Simulation summary

* ZnHgS2 [P-4m2]: DFT (PBE) effective mass of electrons 0.08 m₀
* ordered Sr₀.₅Ca₀.₅TiO₃ [Fm3̄m]: DFT (PBE) effective mass of electrons 0.57 m₀
* lutetium aluminum oxide LuAlO₃ [R32], same cell size and shape as ScAlO₃: DFT (PBE) effective mass of electrons 0.46 m₀
* lead zirconium tin oxide Pb₂ZrSnO₆ [R3m], under biaxial strain of -0.8% in the (0001) plane: DFT (PBE) effective mass of electrons 0.34 m₀
* cadmium mercury sulfide Cd₂HgS₃ [P3m1], under biaxial strain of +2% in the (0001) plane: DFT (PBE) (remark: doubtful: the gap is so narrow that the bands may be inverted) effective mass of electrons 0.05 m₀
* TaNbV2O10 [Pm], +2.25% shear strain between [010] and [100]: DFT (PBE) (remark: doubtful) effective mass of electrons 1.77 m₀
* Mg2CdZnSe4 [P4mm]: RPBE+D3+U (remark: doubtful: the gap is so narrow that the bands may be inverted) effective mass of electrons 0.21 m₀
* ordered W₀.₅Mo₀.₅SSe, two-dimensional crystal, both in-plane lattice constants changed by +1.5%: GFN1-xTB (tight binding) effective mass of electrons 0.49 m₀
* calcium tin iodide Ca₃SnI₈ [P3m1], +1% biaxial (0001) strain at constant perpendicular cell length: DFT (LDA) effective mass of electrons 0.37 m₀
* GeHf₂O₆ [C2]: DFT (PBE) effective mass of electrons 0.63 m₀
* cubic SrZrO3 [Pm-3m]: DFT (PBEsol) effective mass of electrons 0.49 m₀
* Ga₂Sc₈AlYN₁₂ [C2/m]: DFT (PBEsol) (remark: doubtful: the gap is so narrow that the bands may be inverted) effective mass of electrons 0.22 m₀